Pt5In2S6 (P21/c) | DFT (r2SCAN) | Bader volume averaged over Pt sites: 20.3 Å^3 | Bader volume averaged over In sites: 24.9 Å^3 | Bader volume averaged over S sites: 19.6 Å^3
MgZn2Al2 (I4/mmm, #139) | DFT (r2SCAN) | Bader volume averaged over Mg sites: 7.4 Å^3 | Bader volume averaged over Zn sites: 25.9 Å^3 | Bader volume averaged over Al sites: 14.3 Å^3
C2H4N8O6 (P-1, #2) | r²SCAN+rVV10 | Bader volume averaged over C sites: 5.8 Å^3 | Bader volume averaged over H sites: 2.6 Å^3 | Bader volume averaged over O sites: 15.8 Å^3 | Bader volume averaged over N sites: 10.8 Å^3
Ni4Rh4Cu (I4/mmm, #139) | DFT (r2SCAN) | Bader volume averaged over Ni sites: 10.7 Å^3 | Bader volume averaged over Rh sites: 14.4 Å^3 | Bader volume averaged over Cu sites: 10.6 Å^3
Y2FeZn (P4/mmm, #123) | DFT (r2SCAN) | Bader volume averaged over Y sites: 17.4 Å^3 | Bader volume averaged over Fe sites: 26.4 Å^3 | Bader volume averaged over Zn sites: 26.8 Å^3
Ca6PuO8 (Fm-3m) | r²SCAN+U | Bader volume averaged over Ca sites: 12.1 Å^3 | Bader volume averaged over Pu sites: 15.4 Å^3 | Bader volume averaged over O sites: 17.0 Å^3
Ca2YOsO6 (P21/c) | DFT (r2SCAN) | Bader volume averaged over Ca sites: 11.9 Å^3 | Bader volume averaged over Y sites: 12.0 Å^3 | Bader volume averaged over Os sites: 10.7 Å^3 | Bader volume averaged over O sites: 13.6 Å^3
AuSn5As4 (I4/mmm, #139) | DFT (r2SCAN) | Bader volume averaged over Au sites: 26.3 Å^3 | Bader volume averaged over Sn sites: 21.6 Å^3 | Bader volume averaged over As sites: 25.5 Å^3
Ca2MgIr2Sn3 (Cm) | DFT (r2SCAN) | Bader volume averaged over Ca sites: 14.2 Å^3 | Bader volume averaged over Mg sites: 7.7 Å^3 | Bader volume averaged over Ir sites: 30.9 Å^3 | Bader volume averaged over Sn sites: 26.6 Å^3
K2MgPuS4 (P2/m, #10) | DFT (r2SCAN) | Bader volume averaged over K sites: 20.9 Å^3 | Bader volume averaged over Mg sites: 6.2 Å^3 | Bader volume averaged over Pu sites: 18.8 Å^3 | Bader volume averaged over S sites: 32.8 Å^3
Sr2Pd3Ga5 (Ibam, #72) | DFT (r2SCAN) | Bader volume averaged over Sr sites: 18.4 Å^3 | Bader volume averaged over Pd sites: 23.0 Å^3 | Bader volume averaged over Ga sites: 18.7 Å^3
Y4SbPTe2 (P2/m, #10) | r²SCAN+rVV10 | Bader volume averaged over Y sites: 16.5 Å^3 | Bader volume averaged over Sb sites: 39.9 Å^3 | Bader volume averaged over P sites: 33.0 Å^3 | Bader volume averaged over Te sites: 40.8 Å^3
ScZrN (P3m1) | DFT (r2SCAN) | Bader volume averaged over Sc sites: 12.4 Å^3 | Bader volume averaged over Zr sites: 22.7 Å^3 | Bader volume averaged over N sites: 13.6 Å^3
Y2Al3Sn (Pmm2, #25) | DFT (r2SCAN) | Bader volume averaged over Y sites: 17.6 Å^3 | Bader volume averaged over Al sites: 21.7 Å^3 | Bader volume averaged over Sn sites: 37.4 Å^3
C17H16BrClN2Pt (P-1, #2) | r²SCAN+rVV10 | Bader volume averaged over N sites: 11.4 Å^3 | Bader volume averaged over H sites: 6.3 Å^3 | Bader volume averaged over Pt sites: 21.5 Å^3 | Bader volume averaged over C sites: 10.4 Å^3 | Bader volume averaged over Br sites: 39.4 Å^3 | Bader volume averaged over Cl sites: 32.3 Å^3
K7O2IBr2 (I4/mmm, #139) | r²SCAN+rVV10 | Bader volume averaged over K sites: 22.1 Å^3 | Bader volume averaged over O sites: 20.7 Å^3 | Bader volume averaged over I sites: 55.5 Å^3 | Bader volume averaged over Br sites: 50.2 Å^3
Ti2IrPdCu2Ga2 (P-4m2) | DFT (r2SCAN) | Bader volume averaged over Ti sites: 9.6 Å^3 | Bader volume averaged over Ir sites: 21.6 Å^3 | Bader volume averaged over Pd sites: 19.0 Å^3 | Bader volume averaged over Cu sites: 13.2 Å^3 | Bader volume averaged over Ga sites: 13.2 Å^3
YNi4Pt8 (I4/mmm) | DFT (r2SCAN) | Bader volume averaged over Y sites: 13.6 Å^3 | Bader volume averaged over Ni sites: 10.0 Å^3 | Bader volume averaged over Pt sites: 17.5 Å^3
BaHfZn4 (P6/mmm, #191) | DFT (r2SCAN) | Bader volume averaged over Ba sites: 30.7 Å^3 | Bader volume averaged over Hf sites: 16.0 Å^3 | Bader volume averaged over Zn sites: 21.1 Å^3
Ra4Ce3O10 (I4/mmm, #139) | DFT (r2SCAN) | Bader volume averaged over Ra sites: 28.7 Å^3 | Bader volume averaged over Ce sites: 15.1 Å^3 | Bader volume averaged over O sites: 15.8 Å^3
Ba2Pd2Ag (C2/c, #15) | DFT (r2SCAN) | Bader volume averaged over Ba sites: 27.2 Å^3 | Bader volume averaged over Pd sites: 26.2 Å^3 | Bader volume averaged over Ag sites: 27.1 Å^3
BaErMn2O5 (P4/nmm) | r²SCAN+U | Bader volume averaged over Ba sites: 22.2 Å^3 | Bader volume averaged over Er sites: 12.4 Å^3 | Bader volume averaged over Mn sites: 9.3 Å^3 | Bader volume averaged over O sites: 12.6 Å^3
Ti4Ta2Al3C3 (C2/c) | DFT (r2SCAN) | Bader volume averaged over Ti sites: 9.8 Å^3 | Bader volume averaged over Ta sites: 15.6 Å^3 | Bader volume averaged over Al sites: 20.2 Å^3 | Bader volume averaged over C sites: 12.1 Å^3
TaMnCo4 (F-43m, #216) | DFT (r2SCAN) | Bader volume averaged over Ta sites: 14.2 Å^3 | Bader volume averaged over Mn sites: 11.7 Å^3 | Bader volume averaged over Co sites: 12.0 Å^3